DFT results

AgZn3 [#187] by DFT-r2SCAN -> magnetic moment 0.00 μB/atom
NaGaP [#164] by DFT-r2SCAN -> magnetic moment 0.00 μB/atom
antifluorite rubidium telluride [#225] by r²SCAN+rVV10 -> magnetic moment 0.00 μB/atom
zirconium nitride fluoride [#14] by DFT-r2SCAN -> magnetic moment 0.00 μB/atom